Calculated properties

r2SCAN+rVV10 run on SrMo2O5(SeO3)2 (space group P-1, No. 2), (100)-oriented surface finished: ionisation energy = 7.7 eV
r2SCAN meta-GGA run on 2H-YCuO2, (10-10)-oriented surface finished: ionisation energy = 4.8 eV
r2SCAN meta-GGA run on Ba2BiTaO6 (space group C2/m, No. 12), (111)-oriented surface finished: ionisation energy = 5.6 eV
r2SCAN meta-GGA run on BaTbAgS3 (space group C2/m, No. 12), (100)-oriented surface (remark: 4f levels left out) finished: ionisation energy = 4.8 eV
r2SCAN meta-GGA run on SnS2 (space group Fd-3m), (111) surface finished: ionisation energy = 6.0 eV [expt.: SnS2 (P-3m1): ionisation energy 6.54 eV]
r2SCAN meta-GGA run on CsTlO2 (space group P63/mmc), (11-21) surface finished: ionisation energy = 3.4 eV
r2SCAN meta-GGA run on Ni2SiO4 (space group Fd-3m), (100) surface finished: ionisation energy = 6.5 eV
r2SCAN meta-GGA run on kyawthuite (BiSbO4), (100)-oriented surface finished: ionisation energy = 5.6 eV
r2SCAN meta-GGA run on In3AlP4 (space group I-42m, No. 121), (102)-oriented surface finished: ionisation energy = 5.6 eV
r2SCAN+rVV10 run on ErAsTe (space group Pnma, No. 62), (101)-oriented surface (remark: 4f levels left out) finished: ionisation energy = 4.3 eV
r2SCAN+rVV10 run on orthorhombic InS, (101)-oriented surface finished: ionisation energy = 5.5 eV
r2SCAN meta-GGA run on Ag2GeTe2S (space group Cmc2_1, No. 36), (100)-oriented surface finished: ionisation energy = 5.2 eV
r2SCAN meta-GGA run on Ca3HfSi2O9 (space group P21/c), (10-2) surface finished: ionisation energy = 5.6 eV
r2SCAN meta-GGA run on ordered inverse spinel Zn2SnO4 (space group P4_122, No. 91), (100)-oriented surface finished: ionisation energy = 6.4 eV [expt.: Zn2SnO4 (Fd-3m): ionisation energy 7.94 eV]
r2SCAN meta-GGA run on chalcopyrite NaPN2 (space group I-42d, No. 122), (110)-oriented surface finished: ionisation energy = 5.4 eV
r2SCAN meta-GGA run on spinel ZnSc2O4, (100)-oriented surface finished: ionisation energy = 5.7 eV
r2SCAN meta-GGA run on TlO(OH) (space group Pnma, No. 62), (100)-oriented surface finished: ionisation energy = 7.1 eV
r2SCAN meta-GGA run on LiBiMgO4 (space group Imma), (101) surface finished: ionisation energy = 6.0 eV
r2SCAN meta-GGA run on SrLaAgS3 (space group C2/m, No. 12), (100)-oriented surface finished: ionisation energy = 4.7 eV
r2SCAN meta-GGA run on K2B2Se7 (space group C2/c, No. 15), (11-1)-oriented surface finished: ionisation energy = 4.6 eV
r2SCAN meta-GGA run on ZnGaPS (space group R3m, No. 160), (11-20)-oriented surface finished: ionisation energy = 5.9 eV
r2SCAN meta-GGA run on MgInGaO4 (space group Imma, No. 74), (110)-oriented surface finished: ionisation energy = 6.0 eV
r2SCAN meta-GGA run on La2Ti2O7 (space group Cmc2_1, No. 36), (010)-oriented surface finished: ionisation energy = 6.8 eV
r2SCAN meta-GGA run on CaHf4N6 (space group C2/m, No. 12), (10-1)-oriented surface finished: ionisation energy = 3.9 eV